Simulation summary

DFT-HSE06 predicts that Sc3PtAu2 (P4/mmm) has a theoretical electronic band gap of 0.00 eV.
DFT-HSE06 gives Ag2CdGeS3Te (#7) a mass density of 5.098 g cm⁻³, an avg. NN distance rNN of 2.391 Å, a unit-cell edge length a of 6.979 Å, a lattice parameter b of 8.467 Å, a c of 8.499 Å and an angle between the a and c axes of the conventional cell of 125.9 deg.
DFT-HSE06 gives AgCu3Sn3 (I4mm) a theoretical electronic band gap of 0.00 eV.
DFT-PBE predicts that Lu5Mn2C7 (#65) has a formation energy from the elements of -0.35 eV per atom.